First-principles data

## Nb5S8, atomically thin sheet
GGA-PBE results
lattice parameter along the a axis: 3.286 Å
b-axis lattice constant: 5.802 Å
average distance from each atom to its closest neighbor: 2.474 Å
thickness t measured between outermost atomic centres: 9.607 Å
shortest Nb–neighbor distance in the first coordination shell: 2.456 Å
longest Nb bond length in the first coordination shell: 2.533 Å